Calculated properties

| Crystal | Case | Method | Remark | Equilibrium charge state over the entire bandgap of amorphous InGaZn4O7 [e] |
|---|---|---|---|---|
| interstitial zinc near the interface between amorphous Al2O3 and the underlying amorphous InGaZn4O7 | 6.9 Å into the amorphous InGaZn4O7 from interface 2, bonded to 4 O at charge +2 | HISS | one site in one model; shallow levels aren't counted; includes a wider rearrangement of the stack; the defect moves or rebonds away from this site | 2 |